Computed values

[PBEsol] PdNiPt8 (space group P4/m), (001) in-plane biaxial strain of -0.8%: lowest q = 0 optical phonon frequency ν_opt (minus sign if imaginary) = 90.94 cm⁻¹
[r2SCAN+rVV10] ScGe2SbSe5 (space group P3m1): lowest q = 0 optical phonon frequency ν_opt (minus sign if imaginary) = 30.85 cm⁻¹
[PET-OMat-S (machine-learned potential)] Li2BeSiTe4 (space group I-4): lowest q = 0 optical phonon frequency ν_opt (minus sign if imaginary) = 51.03 cm⁻¹, direction-averaged lattice contribution to the thermal conductivity at 300 K = 4.902 W/mK, κph(300 K) perpendicular to the c axis = 4.590 W/mK, lattice thermal conductivity parallel to c (300 K) = 5.524 W/mK, Tr(κL)/3 at 300 K with zero isotopic mass variance = 5.038 W/mK
[r²SCAN] Al2InN3 (space group P-3m1): lowest q = 0 optical phonon frequency ν_opt (minus sign if imaginary) = 160.3 cm⁻¹, direction-averaged lattice contribution to the thermal conductivity at 300 K = 15.25 W/mK, κph(300 K) perpendicular to the c axis = 16.00 W/mK, lattice thermal conductivity parallel to c (300 K) = 13.75 W/mK, Tr(κL)/3 at 300 K with zero isotopic mass variance = 15.27 W/mK